Calculated properties

| crystal | case | method | remark | result |
|---|---|---|---|---|
| amorphous InGaO_x (In/Ga = 1/2) | O atom (bonded to 1 In and 2 Ga at 1.86 to 2.09 Å) (the lower in coupling of 2 such), melt-quench model no. 8, without defects | LAK on r2SCAN geometries | such values missed their lab check; a learned potential made the glass | ¹⁷O quadrupolar coupling constant C_Q 1.93 MHz |
| amorphous GaZnO_x (Ga/Zn = 1/1) | O atom (bonded to 2 Ga and 2 Zn; 2.92 Å from the defect) at interstitial H (charge +1; as a hydroxyl; nearest metals Zn at 2.3 Å, Ga at 2.6 Å, Ga at 2.6 Å, Zn at 2.6 Å and Zn at 2.7 Å) | LAK on r2SCAN geometries | such values missed their lab check; a learned potential made the glass | ¹⁷O quadrupolar coupling constant C_Q 3.15 MHz |
| amorphous InGaZnO4 | O atom (bonded to 1 Ga and 3 Zn; 2.92 Å from the defect) at an O vacancy (charge +2; the missing O was bonded to 2 Ga and 1 Zn; nearest metals Zn at 2.1 Å, Ga at 2.4 Å, Zn at 2.9 Å, Ga at 2.9 Å and In at 3.1 Å) | HSE06 on r2SCAN geometries | such values missed their lab check; a learned potential made the glass | ¹⁷O quadrupolar coupling constant C_Q -1.60 MHz |
| amorphous InGaZnO_x (In/Ga/Zn molar ratio 1/4/1) | O atom (bonded to 1 In, 2 Ga and 1 Zn; to 2 Ga and 1 Zn without the defect; 2.39 Å from the defect) at an O vacancy with one H 2.6 Å away (charge -1; as H on metal; the missing O was bonded to 1 In and 2 Ga; the metals nearest to the vacant site are Ga at 1.4 Å, In at 1.9 Å, Ga at 2.1 Å, Zn at 3.1 Å and Ga at 3.4 Å) | r2SCAN | such values missed their lab check; a learned potential made the glass; metals trap two of the electrons, and in HSE06 such forms are almost never as stable as charge +1 | ¹⁷O quadrupolar coupling constant C_Q -3.99 MHz; quadrupolar asymmetry parameter ηQ 0.21 |